Computed values

Calculations on the band of the antisymmetric deformation of CH3 bonded to Ga (4 modes per cell) at the reacting site after the step O-SiMe3* + GaMe3 → O-GaMe2* + SiMe4 (earlier: SiMe3(NMe2) binds at O-H and loses NMe2 as HNMe2) on α-cristobalite SiO2(101) with a single-silanol density of 4.9 nm⁻² (slab model with a cell area of 1.6 nm²) with rev-vdW-DF2 (remark: such values missed their lab check in r2SCAN+rVV10; the product may have lower forms) yield a harmonic wavenumber (intensity-weighted mean) of 1406 cm-1.